Simulation summary

thermal ALD of IrAl on Al/Ir-terminated IrAl(110) from Ir(Me-amd)(CO)2, then Al(CH3)3, then H2, doses: 10 Pa for 2 s then 100 Pa for 10 s then 100 Pa for 10 s, with 5 s purges, Me-amd: N,N'-dimethylacetamidinate
functional: a mean-field microkinetic model on rev-vdW-DF2 (worse than guessing on published processes)
remark: this model missed its lab check; growth from the precursor alone may be false; the precursor already loosens a ligand as it lands; the model has no sink for the precursor's carbon, so any that stays limits growth; by-products leave only because the model's crowding weakens their binding; unlimited, CVD-like growth from an endless supply of gas, off the film's composition, with solid C favoured
net areal density of Al atoms added per cycle at 200 °C: 0.049 atoms/nm²
net areal density of Ir atoms added per cycle at 200 °C: 20 atoms/nm²
net areal density of Al atoms added per cycle at 300 °C: 7.3 atoms/nm²
net areal density of Ir atoms added per cycle at 300 °C: 980 atoms/nm²
net areal density of Al atoms added per cycle at 400 °C: 140 atoms/nm²
net areal density of Ir atoms added per cycle at 400 °C: 3200 atoms/nm²

thermal ALD cycle CoH(PF3)4 → purge → Al(CH3)3 → purge → H2 → purge for CoAl on the Al/Co-terminated (110) surface of CoAl, doses: 10 Pa for 2 s then 100 Pa for 10 s then 100 Pa for 10 s, with 5 s purges
functional: a mean-field microkinetic model on RPBE//rev-vdW-DF2 (worse than guessing on published processes)
remark: this model missed its lab check; growth from the precursor alone may be false; no growth of CoAl, with solid C favoured; that may be false, as this functional puts deposition too far uphill
net areal density of Al atoms added per cycle at 100 °C: 0.00 atoms/nm²
net areal density of Co atoms added per cycle at 100 °C: 0.00 atoms/nm²

ABC-type thermal ALD of Al3Ti (A = TiI4, B = Al(N(CH3)2)3, C = H2) on Al3Ti(110) with Al termination, doses: 10 Pa for 2 s then 100 Pa for 10 s then 100 Pa for 10 s, with 5 s purges
functional: a mean-field microkinetic model on optB88-vdW//rev-vdW-DF2 (worse than guessing on published processes)
remark: this model missed its lab check; saturation is unsure, as dense layers rebuild the surface; no growth of Al3Ti, with solid TiC favoured; that may be false, as this functional puts deposition too far uphill; the outcome rests on a by-product's vapour pressure, which is very unsure
net areal density of Al atoms added per cycle at 200 °C: 0.022 atoms/nm²
net areal density of Ti atoms added per cycle at 200 °C: 0.079 atoms/nm²

thermal ALD of TiAl on Al-terminated γ-TiAl(110) from TiCpCl3, then AlH(CH3)2, doses: 10 Pa for 2 s then 100 Pa for 10 s, with 5 s purges
functional: a mean-field microkinetic model on RPBE//rev-vdW-DF2 (worse than guessing on published processes)
remark: this model missed its lab check; the model has no sink for the precursor's carbon, so any that stays limits growth; the cycles deposit an excess of the co-reactant's metal, with solid C favoured; the co-reactant alone keeps depositing its own metal
net areal density of Al atoms added per cycle at 300 °C: 3.7 atoms/nm²
net areal density of Ti atoms added per cycle at 300 °C: 0.00 atoms/nm²
net areal density of Al atoms added per cycle at 400 °C: 240 atoms/nm²
net areal density of Ti atoms added per cycle at 400 °C: 0.00 atoms/nm²

thermal ALD cycle RuH2(PF3)4 → purge → Al(C2H5)3 → purge for RuAl on the Al-terminated (100) surface of RuAl, doses: 10 Pa for 2 s then 100 Pa for 10 s, with 5 s purges
functional: a mean-field microkinetic model on rev-vdW-DF2 (worse than guessing on published processes)
remark: this model missed its lab check; growth from the precursor alone may be false; the cycles deposit an excess of the co-reactant's metal, with solid AlP favoured; the co-reactant alone keeps depositing its own metal
net areal density of Al atoms added per cycle at 300 °C: 5.1 atoms/nm²
net areal density of Ru atoms added per cycle at 300 °C: 0.018 atoms/nm²

thermal ALD of Al3Ta on Al-terminated Al3Ta(110) using TaBr5, Al(CH3)3 and H2 in sequence, doses: 10 Pa for 2 s then 100 Pa for 10 s then 100 Pa for 10 s, with 5 s purges
functional: a mean-field microkinetic model on optB88-vdW//rev-vdW-DF2 (worse than guessing on published processes)
remark: this model missed its lab check; saturation is unsure, as dense layers rebuild the surface; no growth of Al3Ta, with solid TaC favoured; that may be false, as this functional puts deposition too far uphill; not yet steady; a gap in growth may be false, as a full layer can jam in the model
net areal density of Al atoms added per cycle at 200 °C: 0.00 atoms/nm²
net areal density of Ta atoms added per cycle at 200 °C: 0.00 atoms/nm²

thermal ALD of Al3Sc on Al/Sc-terminated Al3Sc(111) from Sc(MeCp)3, then Al(CH3)2Cl, then H2, doses: 10 Pa for 2 s then 100 Pa for 10 s then 100 Pa for 10 s, with 5 s purges
functional: a mean-field microkinetic model on rev-vdW-DF2 (worse than guessing on published processes)
remark: this model missed its lab check; growth from the precursor alone may be false; the precursor already loosens a ligand as it lands; the model has no sink for the precursor's carbon, so any that stays limits growth; the cycles deposit an excess of the co-reactant's metal, with solid C favoured; the co-reactant alone keeps depositing its own metal
net areal density of Al atoms added per cycle at 400 °C: 1.9 atoms/nm²
net areal density of Sc atoms added per cycle at 400 °C: 0.00 atoms/nm²

thermal ALD of CuAl2 on Al-terminated θ-CuAl2(001) from [CuCl]3, then Al(CH3CH(CH2)CH3)3, doses: 10 Pa for 2 s then 100 Pa for 10 s, with 5 s purges
functional: a mean-field microkinetic model on optB88-vdW//rev-vdW-DF2 (worse than guessing on published processes)
remark: this model missed its lab check; growth from the precursor alone may be false; saturation is unsure, as dense layers rebuild the surface; unlimited, CVD-like growth from an endless supply of gas, off the film's composition; the amount may depend on the film's assumed reach; the co-reactant alone keeps depositing its own metal
net areal density of Al atoms added per cycle at 200 °C: 320000 atoms/nm²
net areal density of Cu atoms added per cycle at 200 °C: 90 atoms/nm²

thermal ALD cycle NiCl2 → purge → AlI3 → purge → H2 → purge for NiAl on the Al/Ni-terminated (110) surface of NiAl, doses: 10 Pa for 2 s then 100 Pa for 10 s then 100 Pa for 10 s, with 5 s purges
functional: a mean-field microkinetic model on r2SCAN+rVV10//rev-vdW-DF2 (worse than guessing on published processes)
remark: this model missed its lab check; growth from the precursor alone may be false; no growth of NiAl; that may be false, as this functional puts deposition too far uphill; not yet steady
net areal density of Al atoms added per cycle at 200 °C: 0.00 atoms/nm²
net areal density of Ni atoms added per cycle at 200 °C: 0.12 atoms/nm²

thermal ALD process for RhAl with RhF6 as the first precursor and Al(C2H5)3 as the second reactant on Al- and Rh-co-terminated RhAl(110), doses: 10 Pa for 2 s then 100 Pa for 10 s, with 5 s purges
functional: a mean-field microkinetic model on rev-vdW-DF2 (worse than guessing on published processes)
remark: this model missed its lab check; saturation is unsure, as dense layers rebuild the surface; no growth of RhAl, with solid C favoured; that may be false, as this functional puts deposition too far uphill
net areal density of Al atoms added per cycle at 200 °C: 0.00 atoms/nm²
net areal density of Rh atoms added per cycle at 200 °C: 0.00 atoms/nm²
net areal density of Al atoms added per cycle at 300 °C: 0.00 atoms/nm²
net areal density of Rh atoms added per cycle at 300 °C: 0.00 atoms/nm²